First-principles data

Compound  Symmetry  System  Method  Remark  Result
Ca$_{5}$Ge$_{3}$H  I4/mcm  neutral vacancy on the hydrogen sublattice (V$_\text{H}$), 36-site supercell  DFT-HSE06  -  near-Fermi-level density of states (DOS, window half-width ≈ 0.4 eV) 0.411 states/eV per atom
Ir$_{2}$Cu$_{3}$Al$_{3}$  P3m1  neutral vacancy on the iridium sublattice (V$_\text{Ir}$) (next to 4 Al and 7 Cu), 32-site supercell  DFT-r2SCAN  -  near-Fermi-level density of states (DOS, window half-width ≈ 0.4 eV) 0.369 states/eV per atom
Y5Si3  P63/mcm  Ba substituting for Y (15-fold site), 1 in 20  DFT-HSE06  -  near-Fermi-level density of states (DOS, window half-width ≈ 0.4 eV) 0.452 states/eV per atom
Zr$_{3}$RhNiAuZn$_{3}$  P3  neutral gold on the zinc site (Au$_\text{Zn}$), 27-site supercell  DFT-r2SCAN  -  near-Fermi-level density of states (DOS, window half-width ≈ 0.4 eV) 0.624 states/eV per atom
AlB2-type TaB2  P6/mmm  -  r²SCAN-L  -  near-Fermi-level density of states (DOS, window half-width ≈ 0.4 eV) 0.337 states/eV per atom
HfTi$_{2}$In  P4/mmm  -  DFT-PBEsol  -  near-Fermi-level density of states (DOS, window half-width ≈ 0.4 eV) 1.154 states/eV per atom
Sc$_{3}$Rh$_{2}$PdGa$_{3}$  P31m  neutral gallium on the rhodium site (Ga$_\text{Rh}$), 27-site supercell  DFT-r2SCAN  -  near-Fermi-level density of states (DOS, window half-width ≈ 0.4 eV) 0.578 states/eV per atom
Pt3CuAl8  C2/m  -  TM  -  near-Fermi-level density of states (DOS, window half-width ≈ 0.4 eV) 0.371 states/eV per atom
Sc$_{6}$Sb$_{2}$P  P$\bar{6}$2m  -  r²SCAN+D3(BJ)-ATM  -  near-Fermi-level density of states (DOS, window half-width ≈ 0.4 eV) 1.049 states/eV per atom
TiCoAl  I4mm  zirconium-for-titanium substitution (Zr$_\text{Ti}$), substituted fraction x = 1/9  TM  -  near-Fermi-level density of states (DOS, window half-width ≈ 0.4 eV) 0.942 states/eV per atom
Nb$_{2}$CrMo$_{3}$  R$\bar{3}$m  -  optB88-vdW  -  near-Fermi-level density of states (DOS, window half-width ≈ 0.4 eV) 1.140 states/eV per atom
Sc$_{2}$Se  P$\bar{3}$m1  tellurium-for-selenium substitution (Te$_\text{Se}$), substituted fraction x = 1/9  DFT-HSE06  -  near-Fermi-level density of states (DOS, window half-width ≈ 0.4 eV) 0.826 states/eV per atom
Ti$_{2}$IrSi$_{2}$  P4/mbm  -  DFT-PBEsol  -  near-Fermi-level density of states (DOS, window half-width ≈ 0.4 eV) 0.538 states/eV per atom
MgCd$_{2}$Sn$_{2}$Se$_{5}$  Cm  -  DFT-HSE06  -  near-Fermi-level density of states (DOS, window half-width ≈ 0.4 eV) 0.025 states/eV per atom
HfZrCN  P4mm  niobium-for-zirconium substitution (Nb$_\text{Zr}$) (next to 2 C and 4 N), substituted fraction x = 1/12  HSE12s  -  near-Fermi-level density of states (DOS, window half-width ≈ 0.4 eV) 0.191 states/eV per atom
Pt$_{5}$S$_{3}$Se$_{6}$Te  P3m1  neutral vacancy on the selenium sublattice (V$_\text{Se}$) (site 5 of 6), 45-site supercell  GFN1-xTB (tight binding)  -  near-Fermi-level density of states (DOS, window half-width ≈ 0.4 eV) 0.328 states/eV per atom
pyrite-type iridium oxide  -  -  r²SCAN+rVV10  -  near-Fermi-level density of states (DOS, window half-width ≈ 0.4 eV) 0.617 states/eV per atom
Cu$_{3}$Zn  I4/mmm  -  r²SCAN+rVV10  -  near-Fermi-level density of states (DOS, window half-width ≈ 0.4 eV) 0.263 states/eV per atom
HfPd$_{2}$In  P4/mmm  lead-for-indium substitution (Pb$_\text{In}$), (001) biaxial strain ε$_{∥}$ = +1.6% (ordered-cell indexing), 1 of 8 sublattice sites  rev-vdW-DF2  -  near-Fermi-level density of states (DOS, window half-width ≈ 0.4 eV) 0.508 states/eV per atom
YZrSe$_{3}$  P$\bar{1}$  neutral vacancy on the yttrium sublattice (V$_\text{Y}$), 30-site supercell  DFT-r2SCAN  -  near-Fermi-level density of states (DOS, window half-width ≈ 0.4 eV) 0.336 states/eV per atom
Ga$_{4}$AlSb$_{5}$  F222  -  DFT-PBEsol  -  near-Fermi-level density of states (DOS, window half-width ≈ 0.4 eV) 0.396 states/eV per atom
TiMoN  P4/nmm  neutral vacancy on the nitrogen sublattice (V$_\text{N}$), 24-site supercell  DFT-r2SCAN  -  near-Fermi-level density of states (DOS, window half-width ≈ 0.4 eV) 0.497 states/eV per atom
Zr$_{2}$Pt$_{2}$SSe$_{7}$  P3m1  bismuth-for-selenium substitution (Bi$_\text{Se}$) (site 3 of 7), substituted fraction x = 1/21  DFT (LDA)  -  near-Fermi-level density of states (DOS, window half-width ≈ 0.4 eV) 0.272 states/eV per atom
HfTa$_{5}$N$_{6}$  P$\bar{3}$m1  neutral interstitial nitrogen (N$_\text{i}$), 48-site supercell  HSE03  -  near-Fermi-level density of states (DOS, window half-width ≈ 0.4 eV) 0.246 states/eV per atom
CaPd$_{3}$Au$_{2}$  P6/mmm  platinum-for-palladium substitution (Pt$_\text{Pd}$), dopant: Pt, 11.1%  DFT-r2SCAN  -  near-Fermi-level density of states (DOS, window half-width ≈ 0.4 eV) 0.501 states/eV per atom
La2Pt4AlGe3  P-4m2  Y substituting for La, 1 in 8  DFT-r2SCAN  -  near-Fermi-level density of states (DOS, window half-width ≈ 0.4 eV) 0.507 states/eV per atom
La$_{4}$Ni$_{3}$CO$_{7}$  Cmme  small pair separation  DFT-r2SCAN  -  near-Fermi-level density of states (DOS, window half-width ≈ 0.4 eV) 0.155 states/eV per atom; spin polarization ratio near the Fermi energy -23.79 %; total spin moment per cell 7.635 μ_B; maximum local spin moment 0.917 μ_B; pair interaction energy E$_{int}$ (negative values indicate attraction) -0.096 eV
Au$_{2}$GeSb  R$\bar{3}$m  neutral vacancy on the gold sublattice (V$_\text{Au}$), 28-site supercell  r²SCAN+rVV10  -  near-Fermi-level density of states (DOS, window half-width ≈ 0.4 eV) 0.424 states/eV per atom
TiVMn$_{2}$S$_{8}$  P$\bar{1}$  -  DFT-HSE06  -  near-Fermi-level density of states (DOS, window half-width ≈ 0.4 eV) 0.090 states/eV per atom; spin polarization ratio near the Fermi energy 83.58 %; maximum local spin moment 3.407 μ_B
TiSnSSe$_{3}$  Cm  -  rVV10  doubtful  near-Fermi-level density of states (DOS, window half-width ≈ 0.4 eV) 0.367 states/eV per atom
Sc$_{3}$ZrN$_{4}$  Cmmm  -  DFT-HSE06  -  near-Fermi-level density of states (DOS, window half-width ≈ 0.4 eV) 0.133 states/eV per atom
Mn$_{3}$Al$_{4}$  I4/mmm  -  DFT-PBEsol  -  near-Fermi-level density of states (DOS, window half-width ≈ 0.4 eV) 0.672 states/eV per atom; spin polarization ratio near the Fermi energy -34.59 %; maximum local spin moment 0.942 μ_B